r²SCAN predicts that ussingite (Na₂AlSi₃O₉H) has a formation energy per atom of -2.75 eV/atom.

r2SCAN+rVV10 gives Bi₂O₂BrCl (P4mm) a formation energy per atom of -1.40 eV/atom.